First-principles data

Q: What does optB88-vdW//r²SCAN+rVV10 give for the reaction Ru(C5H5)* + H2 → RuH(C5H5)* + H* (with that H on an atom that held the fragment) on amorphous SiO2 with 4.1 OH per nm², carrying the product of O-H* + RuCp2 → O-Ru(C5H5)* + CpH (simulation cell cross-section 1.45 nm²) (remark: not checked against measurements; one patch of a glass that a learned potential made; the precursor's own reaction is doubtful; the slab has a lower form)?
A: The activation energy from the adsorbed state is 0.91 eV, the transition-state energy relative to the separated reactants is 0.59 eV and the reaction energy with the products still adsorbed, referenced to the separated reactants is 0.51 eV.